Simulation summary

compound  symmetry  system  functional  result
BaRhIrSn2(100) surface  P4/nmm, no. 129  d_slab = 6.9 Å  r2SCAN+SOC  mean density of states in a window of roughly ±0.2 eV centred on EF 0.596 states/eV per atom
Mg9In4  I4/m, no. 87  -  mBEEF  mean density of states in a window of roughly ±0.4 eV centred on EF 0.372 states/eV per atom